Simulation summary

Formula, Space group, Functional, B0 [GPa]
BaBeB5, P4mm, DFT-r2SCAN, 122